Computed values

## two-atom system of uncharged C and I in free space, lowest-lying state found, unrestricted orbitals
scalar-relativistic Hartree-Fock results
remark: unlike r2SCAN's
number of spin-up minus spin-down electrons with the atoms 0.35 Å apart: 3
number of spin-up minus spin-down electrons with the atoms 0.7 Å apart: 3
number of spin-up minus spin-down electrons with the atoms 1.1 Å apart: 3

## two-atom system of uncharged H and Ti in free space, lowest-lying state found, unrestricted orbitals
scalar-relativistic ωB97M-V results
remark: unlike r2SCAN's
number of spin-up minus spin-down electrons with the atoms 0.45 Å apart: 1
number of spin-up minus spin-down electrons with the atoms 0.5 Å apart: 1
number of spin-up minus spin-down electrons with the atoms 0.6 Å apart: 1
number of spin-up minus spin-down electrons with the atoms 0.9 Å apart: 1
number of spin-up minus spin-down electrons with the atoms 1 Å apart: 1
number of spin-up minus spin-down electrons with the atoms 1.1 Å apart: 1

## two-atom system of uncharged He and Te in free space, lowest-lying state found, unrestricted orbitals
scalar-relativistic r2SCAN results
number of spin-up minus spin-down electrons with the atoms 0.1 Å apart: 0.00
number of spin-up minus spin-down electrons with the atoms 0.125 Å apart: 0.00
number of spin-up minus spin-down electrons with the atoms 0.15 Å apart: 0.00
number of spin-up minus spin-down electrons with the atoms 0.2 Å apart: 0.00
number of spin-up minus spin-down electrons with the atoms 0.25 Å apart: 0.00
number of spin-up minus spin-down electrons with the atoms 0.3 Å apart: 0.00

## two-atom system of uncharged O and Cs in free space, lowest-lying state found, unrestricted orbitals
scalar-relativistic r2SCAN results
number of spin-up minus spin-down electrons with the atoms 0.5 Å apart: 1
number of spin-up minus spin-down electrons with the atoms 0.6 Å apart: 1
number of spin-up minus spin-down electrons with the atoms 0.7 Å apart: 1
number of spin-up minus spin-down electrons with the atoms 0.8 Å apart: 1
number of spin-up minus spin-down electrons with the atoms 0.9 Å apart: 1
number of spin-up minus spin-down electrons with the atoms 1 Å apart: 1

## two-atom system of uncharged P and Ag in free space, lowest-lying state found, unrestricted orbitals
scalar-relativistic r2SCAN results
number of spin-up minus spin-down electrons with the atoms 2 Å apart: 2
number of spin-up minus spin-down electrons with the atoms 2.2 Å apart: 2

## two-atom system of uncharged Si and Ta in free space, lowest-lying state found, unrestricted orbitals
scalar-relativistic PBE0 results
remark: unlike r2SCAN's
number of spin-up minus spin-down electrons with the atoms 1.8 Å apart: 1

## an isolated pair of neutral Si and Ar atoms, lowest electronic state found, spin-unrestricted
scalar-relativistic r2SCAN results
number of spin-up minus spin-down electrons with the atoms 2.6 Å apart: 2
number of spin-up minus spin-down electrons with the atoms 2.8 Å apart: 2

## single gas-phase pair of neutral Sc atoms, lowest-lying state found, unrestricted orbitals
scalar-relativistic r2SCAN results
number of spin-up minus spin-down electrons with the atoms 0.5 Å apart: 0.00
number of spin-up minus spin-down electrons with the atoms 0.6 Å apart: 0.00
number of spin-up minus spin-down electrons with the atoms 0.7 Å apart: 0.00
number of spin-up minus spin-down electrons with the atoms 0.8 Å apart: 2
number of spin-up minus spin-down electrons with the atoms 1 Å apart: 4
number of spin-up minus spin-down electrons with the atoms 1.1 Å apart: 4